formula, system, method, remark, result
pristine TiN(100), "TiBr4 adsorbed on a full inhibitor layer of aniline (bound by aniline → C6H6N* + ½ H2; 4.5 per nm²), less one molecule per cell,, 1.78 nm² cell, gas at 10 Pa", transition-state theory on rev-vdW-DF2//r2SCAN+rVV10, not checked against measurements; with estimated vibrations, "log10 of the fractional coverage of physisorbed or chemisorbed intact molecules in equilibrium with the gas at 400 °C, not counting reactions -9.8"
bare copper(111), "(cyclopentadienyl)tris(dimethylamido)hafnium adsorbed on a full inhibitor layer of butyltrihydroxysilane (bound by Si(nBu)(OH)3 → SiC4H11O3* + ½ H2; 5.4 per nm²), less one molecule per cell,, 1.48 nm² cell, gas at 10 Pa", transition-state theory on r2SCAN+rVV10, not checked against measurements; the reference layer relaxed to a lower form; with estimated vibrations, "log10 of the fractional coverage of physisorbed or chemisorbed intact molecules in equilibrium with the gas at 250 °C, not counting reactions -10.5"
bare ruthenium(0001), "(1-ethyl-1,4-cyclohexadiene)(ethylbenzene)ruthenium adsorbed on a full inhibitor layer of (dimethylamino)trimethylsilane (bound by SiMe3(NMe2) → SiC5H14N* + ½ H2; 1.9 per nm²), 1.57 nm² cell, gas at 10 Pa", transition-state theory on optB88-vdW//r2SCAN+rVV10, not checked against measurements; with estimated vibrations, "log10 of the fractional coverage of physisorbed or chemisorbed intact molecules in equilibrium with the gas at 250 °C, not counting reactions -6.9"
amorphous HfO2 with 6.7 OH per nm², "tetrakis(dimethylamido)hafnium adsorbed on a full inhibitor layer of dichlorodimethylsilane (bound by SiMe2Cl2 + H* → SiC2H6Cl* + HCl; 3.3 per nm²), 1.19 nm² cell, gas at 10 Pa", transition-state theory on ωB97M-V//r2SCAN+rVV10, not checked against measurements; one patch of a glass that a learned potential made; with estimated vibrations, "log10 of the fractional coverage of physisorbed or chemisorbed intact molecules in equilibrium with the gas at 250 °C, not counting reactions -7.2"
bare tungsten(110), "(cyclopentadienyl)tris(dimethylamido)hafnium adsorbed on a full inhibitor layer of ethanethiol (bound by EtSH → C2H5S* + ½ H2; 6.1 per nm²), 1.48 nm² cell, gas at 10 Pa", transition-state theory on r2SCAN+rVV10, not checked against measurements; with estimated vibrations, "log10 of the fractional coverage of physisorbed or chemisorbed intact molecules in equilibrium with the gas at 250 °C, not counting reactions -10.6"
"wurtzite CoO(0001) with 5.7 bridging OH per nm² (a model of cobalt's native oxide), carrying the product of RuCp2 → C10H9Ru* + H* (by C-H scission, and then H2O leaves to the gas, taking the surface's OH with it)", "H2 adsorbed, 1.40 nm² cell, gas at 10 Pa", transition-state theory on HSE06-D3(BJ)//r2SCAN+rVV10, not checked against measurements; the precursor's own reaction is doubtful, "log10 of the fractional coverage of physisorbed or chemisorbed intact molecules in equilibrium with the gas at 250 °C, not counting reactions -7.5"
"amorphous MoO3 with 4.1 OH per nm² (a model of molybdenum's native oxide), carrying the product of O-H* + Mo(NMe2)4 → O-Mo(NMe2)3* + HNMe2", "H2 adsorbed, 1.46 nm² cell, gas at 10 Pa", transition-state theory on rev-vdW-DF2//r2SCAN+rVV10, not checked against measurements; includes a rearrangement of the surface; its electronic state is in doubt; one patch of a glass that a learned potential made; the precursor's own reaction is doubtful, "log10 of the fractional coverage of physisorbed or chemisorbed intact molecules in equilibrium with the gas at 250 °C, not counting reactions -9.8"
amorphous SiO2 with 4.1 OH per nm², "Si(NCO)4 adsorbed on a full inhibitor layer of (dimethylamino)trimethylsilane (bound by SiMe3(NMe2) + H* → SiC3H9* + C2H7N; 2.8 per nm²), less one molecule per cell,, 1.45 nm² cell, gas at 10 Pa", transition-state theory on rev-vdW-DF2//r2SCAN+rVV10, not checked against measurements; one patch of a glass that a learned potential made; the slab has a lower form; with estimated vibrations, "log10 of the fractional coverage of physisorbed or chemisorbed intact molecules in equilibrium with the gas at 250 °C, not counting reactions -7.5"